DFT results

We ran GGA-PBEsol on AlP (F-43m) (in tension along [100], other stresses relaxed) (remark: not checked against measurements; in r2SCAN an instability sets in before the peak) and found that its engineering tensile strain at peak stress is 32.5 %.
We ran r2SCAN meta-GGA on cubic ceria (CeO$_{2}$) (Fm$\bar{3}$m, No. 225) (fluorite structure, uniaxial tension along [100], all other stress components relaxed) (remark: not checked against measurements; run without spin, though a magnetic state lies lower at the highest stress; in r2SCAN an instability sets in before the peak) and found that its engineering tensile strain at peak stress is 47.5 %.